hexagonal MoSeTe [No. 186], freestanding sheet, 1 layer thick; PBE0 (remark: doubtful); conduction band minimum below the vacuum level: 3.1 eV
Mo2SiGe [P21], (100) surface, 4.9 Å film; DFT (PBE); surface energy σ: 1.8 J m-2